Computed values

According to r2SCAN+rVV10, ThRbSe$_4$ (space group Cmmm) has a density of 5.61 g/cm³, a cohesive energy of 4.37 eV/atom and a states at Fermi level of 0.108 per eV per atom.

At the DFT-r2SCAN level, YbBaNa$_3$N (space group P3m1) shows a density of 3.44 g/cm³, an energy above competing phases of 152 meV/atom, a cohesive energy of 2.39 eV/atom and a states at Fermi level of 0.89 per eV per atom.

According to DFT-r2SCAN, Rh$_2$PtMgO$_6$ (space group Cmmm) has a density of 7.85 g/cm³, a cohesive energy of 4.77 eV/atom and a states at Fermi level of 0.376 per eV per atom.

At the r2SCAN+rVV10 level, SiAsH (space group P2$_1$/m) shows a density of 2.98 g/cm³, an energy above competing phases of 68 meV/atom and a cohesive energy of 3.41 eV/atom.

At the DFT-r2SCAN level, MoLi$_4$O$_5$ (space group Cc) shows a density of 3.86 g/cm³, an energy above competing phases of 24 meV/atom and a cohesive energy of 4.89 eV/atom.

At the r2SCAN+rVV10 level, TiLi$_3$S$_3$Br (space group Pmm2) shows a density of 2.95 g/cm³, an energy above competing phases of 36 meV/atom and a cohesive energy of 4.13 eV/atom.

At the vdW-DF2 level, TlOH·H$_2$O (space group Pc) shows a density of 5.07 g/cm³.

At the r2SCAN+rVV10 level, InBaKBr$_4$ (space group I2$_1$2$_1$2$_1$) shows a density of 4.38 g/cm³, an energy above competing phases of 24 meV/atom and a cohesive energy of 3.52 eV/atom.